First-principles data

the aqueous cleavage of the Si-N bond of Si(NH2)2F-NHSiH3 (a cluster model of silicon nitride) by NH2O⁻, 3 further explicit waters, etchant at 1 mol/L, associative path / B3LYP-D4/C-PCM (remark: this method missed its lab check; ωB97M-V's Si-N barriers are far below those from measured etch rates) / free energy rise between the two structures that determine the ωB97M-V barrier (25 °C) 48.5 kJ mol⁻¹
V_O near the a-Y2O3/a-SiO2 interface, z = 4.3 Å into a-SiO2 (z = 0 at interface 1), bonding neighbors: 2 Si, EF = 0 at the a-Y2O3 VBM, O2 molecules as chemical potential reference / HSE06 (remark: one site in one model; not converged with the cell's size; not checked against measurements) / formation energy (q = +2) 2.22 eV
single Cl-for-O substitution in amorphous-phase InGaZnO4, on O site, pre-defect bond distances to Ga/Zn/In = 1.86/1.97/2.21 Å / HSE06 (relaxed in HSE06) (remark: a learned potential made the glass; not checked against measurements; one site in one model; one of its charges may have a lower form; includes a lasting rearrangement of the glass) / E_CBM - E(+1/-1) -0.76 eV
F substituting for S in freestanding pentagonal-structured monolayer PdS2 / rev-vdW-DF2 (remark: such values missed their lab check) / E(0/-1) - E_VBM 1.13 eV / E_CBM - E(0/-1) 0.17 eV / vacuum-referenced (0/-1) charge transition level -4.65 eV
SiO2 (nitrided) on SiC (4H polytype, polar planes), C atom (bonded to 2 H at 1.09 to 1.10 Å and 2 Si at 1.91 to 1.97 Å; bonded to the added H; 1.3 Å into the amorphous SiO2 from the interface at the Si face (0001) of 4H-SiC) at interstitial H (charge -1; 1.5 Å into the amorphous SiO2 from the interface at the Si face (0001) of 4H-SiC) in a stack / PBEsol ΔSCF on HSE06 geometries (remark: atoms' shifts narrowly missed their lab check; one small model of the interface; includes a wider rearrangement of the stack; atoms move off their sites) / EB(C 1s, with defect) − EB(C 1s, same atom without defect) -0.63 eV / initial-state part of the defect-induced C 1s BE shift (same atom, with vs. without the defect) -1.42 eV / final-state component of the C 1s CLS vs. the same atom in the defect-free cell 0.79 eV
beta-silicon nitride, silicon-magnesium pair (Si_N–Mg_Si), N site with 3 Si ligands, mean bond length 1.74 Å, net spin moment 0 μB when the charge is -1 and 1 μB when it is -2, metastable geometry at charge -1 / HSE06 (remark: from an extrapolated curve; such barriers missed their lab check, and real ones can be far lower) / classical electron-capture energy barrier from the crossing of the configuration-coordinate curves, initial charge -1 0.03 eV
zircon-type hafnium silicate, yttrium-fluorine pair (Y_Hf–F_O), charge -1, spin 1/2, about Cs symmetry, nucleus: O with 1 Si at 1.64 Å and 2 Hf at 2.08 to 2.28 Å, 1.64 Å from the atom with the most spin, mean of 2 alike / HSE06 (remark: this charge is never the stable one) / isotropic hyperfine interaction with the oxygen-17 nucleus -57.6 MHz / ¹⁷O anisotropic HFCC A_aniso (A∥ = A_iso + 2A_aniso) -8.56 MHz / eQV_zz/h at the ¹⁷O nucleus 3.12 MHz / quadrupole asymmetry parameter 0.83 / net spin within the atom's Voronoi cell 0.061 electrons / s-orbital spin population in the atom's PAW sphere 0.006 electrons
monoclinic HfO2 (P21/c), Mg on Hf's site next to Sc on Hf's site, charge 0, spin 1/2, about C1 symmetry, nucleus: Mg with 7 O at 2.00 to 2.44 Å, part of the defect, 2.44 Å from the atom with the most spin / HSE06 (remark: the isotropic part lacks core polarization) / ²⁵Mg Fermi contact term a_iso 0.97 MHz / anisotropic ²⁵Mg hyperfine coupling constant b (A∥ = a + 2b) -0.25 MHz
Si(CH2NH2)(OH)2-OSiH3 + F⁻ Si-O bond-cleavage step in water, on a cluster model of a low-κ film or silane monolayer, 1 M etchant, 3 more waters treated explicitly, associative channel / ωB97M-V/C-PCM//B3LYP-D4 (remark: this method missed its lab check) / maximum Gibbs energy rise from the reactants or any minimum to a later transition state at 25 °C 54.8 kJ mol⁻¹ / common logarithm of the transition-state theory (TST) rate per bond per second in 1 molar etchant at 25 °C 3.2
interstitial H in amorphous In-Si oxide (In:Si = 14:1), charge -1, with H bonded to In at 1.76 Å, and 2.35 Å from the nearest O / r2SCAN (remark: a learned potential made the glass; this method's wavenumbers just missed their lab check) / highest harmonic vibrational frequency of H 1654 1/cm / QTAIM charge of H -0.38 e
reaction Ru(dmbd)(CO)3* → Ru(dmbd)(CO)2* + CO* on Ru(10-15) precovered with 11.8 H per nm², 1.69 nm² cell, dmbd: 2,3-dimethylbutadiene / rev-vdW-DF2 (remark: this method missed its lab check on clean surfaces' barriers; the clean surface was searched harder than the layer; it binds differently on the clean surface) / difference in gas-referenced transition-state energy between the covered and clean surfaces (covered − clean) 2.19 eV
SiHCl3(ads) → SiCl3(ads) + H(ads) on Me-amd-precovered (1.9 nm⁻²) Ni/Si-terminated NiSi(111), 1.54 nm² cell, Me-amd: N,N'-dimethylacetamidinate / RPBE//rev-vdW-DF2 (remark: the layer rearranges into a higher form than its reference, and a lower one may exist; the search may have missed a lower arrangement of the layer; the clean surface's cell may differ in width) / difference in gas-referenced transition-state energy between the covered and clean surfaces (covered − clean) -0.26 eV